| Compound | Symmetry | Case | Method | Result |
|---|---|---|---|---|
| Bi3GeVMoO12 | P1 | - | DFT-r2SCAN | volume 13 Å³ per atom |
| lanthanum yttrium oxide La4Y2O9 | C2/m | - | DFT-r2SCAN | computed band gap 4.3 eV |
| NiHf(BO3)2 | R-3 | - | r2SCAN+U | net moment 0.0 μB per atom |
| RhSn4 | P3121 | - | DFT-r2SCAN | shear modulus 40 GPa; Young's modulus 103 GPa |
| Ir-Hg-Pb-Sn compound Ir5HgPb2Sn4 | P-3m1 | - | DFT-r2SCAN | density 13.33 g/cm³; cohesive energy 4.63 eV/atom; states at Fermi level 0.447 per eV per atom |
| hafnium molybdenum carbide Hf4MoC5 | C2/m | - | DFT-r2SCAN | net moment 0.0 μB per atom |
| Pd16S7 | I-43m | - | DFT-PBEsol | density 9.11 g/cm³; energy above competing phases -6 meV/atom; states at Fermi level 0.70 per eV per atom |
| indium gallium nitride In3GaN4 | P6_3mc | - | the study of doping limits (r2SCAN, against HSE06's band edges) | n-type doping limit below the conduction-band bottom -2.49 eV; p-type doping limit above the valence-band top 0.27 eV |
| calcium zirconium phosphide CaZrP2 | I4_1/amd | (100) surface | DFT-r2SCAN | adsorption energy of F by r2SCAN -0.86 eV |
| K-Pt-Ga compound KPtGa6 | P4/mmm | - | r2SCAN+rVV10 | energy of formation -0.4 eV per atom |
| Li12Ca6PbSi5S24 | P222 | - | r2SCAN+rVV10 | volume 19 Å³ per atom |
| hR24-WB3 | - | (01-12) surface | DFT-PBEsol | work function 5.4 eV |
| francium lead oxide Fr2PbO2 | P-1 | - | DFT-HSE06 | computed band gap 2.6 eV |
| calcium magnesium ruthenium oxide Ca2Mg2RuO2 | I4/mmm | - | r2SCAN+rVV10 | density 4.16 g/cm³; energy above competing phases 126 meV/atom; cohesive energy 4.71 eV/atom; states at Fermi level 0.35 per eV per atom |
| Ni-Pd-Pt compound Ni2Pd4Pt3 | Cmmm | (151) surface | DFT-r2SCAN | work function 5.0 eV |
| delafossite CuScO2 | R-3m | - | DFT-r2SCAN | net moment 0.0 μB per atom |